Simulation summary

KFeSeS (space group C2) by r²SCAN → DOS effective mass of electrons mde 4.923 m_e, smallest principal value of the conduction-band effective mass tensor 2.242 m_e, electron effective mass in the heaviest direction 18.741 m_e, splitting between the lowest and next conduction bands at the conduction band minimum 0.13 eV, m*_DOS,h 1.871 m_e, minimum eigenvalue of the hole effective-mass tensor 0.705 m_e
InKO2 (space group R-3m) by r²SCAN → DOS effective mass of electrons mde 0.33 m_e, smallest principal value of the conduction-band effective mass tensor 0.30 m_e, electron effective mass in the heaviest direction 0.42 m_e, splitting between the lowest and next conduction bands at the conduction band minimum 3.79 eV, m*_DOS,h 10.99 m_e, minimum eigenvalue of the hole effective-mass tensor 1.63 m_e